[DFT (PBEsol)] Cd₂Mg₂S₃Se (#38): me* = 0.18 mₑ